| Formula | Theory | Remark | Formation energy (against CH4(g), H2O(g) and H2(g)) [eV] |
|---|---|---|---|
| CH3C(C)CC(CH3)CO* on Ru(10-11) | RPBE//rev-vdW-DF2 | the same calculation in rev-vdW-DF2 missed its lab check | 7.78 |